DFT results

Compound, System, Method, Remark, Result
a Si vacancy near the interface of HfO2 on Si(001), "8.5 Å into the Si from interface 2, the lower (001) face of Si against HfO2, at a site bonded to 4 Si", TASK, one site in one model; a nearby site is lower; a lower state of another sort isn't counted; the same calculation in HSE06 missed its lab check, -1/-2 CTL with respect to the VBM of Si 0.91 eV
a Si dangling bond (backed by two O and one Si) with Al in place of the Si near the interface of SiO2 on Si(001) (model 2), 0.9 Å into the amorphous SiO2 from interface 1, DFT-HSE06, one site in one model; a metastable level; the defect moves or rebonds away from this site; the carrier is trapped on other atoms nearby; this method missed its lab check, 0/-1 CTL with respect to the VBM of Si 0.99 eV
interstitial H atom near the interface of a HfSiO4 layer on Si(001), "HfSiO4 on the top face of Si(001), in the amorphous HfSiO4 0.2 Å from interface 1, 1-fold Si-coordinated at charge +1, 1-fold at charge -1", HISS, one site in one model; a metastable level in HSE06; its rebonding leaves an atom further out short of a bond; its depth differs with its charge; the same calculation in HSE06 missed its lab check, 0/-1 CTL with respect to the VBM of Si 0.73 eV
Si vacancy defect near the (001) Si/Si4O5N2 interface, "Δz = 1.0 Å into Si from interface 1, bonded to 1 O, 3 Si", HISS, one site in one model; the same calculation in HSE06 missed its lab check, +1/0 CTL with respect to the VBM of Si 0.70 eV